Computed values

Within RPBE on r2SCAN geometries, Sn_Mo in a-Mo2C (mean value over the sites sampled) (remark: not checked against measurements; a learned potential made the glass; some hops differ from the host atom's; sites were chosen for an easy hop of the host's atom) is found to have a binding energy of the solute–V_Mo pair at neighbouring sites (positive = bound) of 0.46 eV.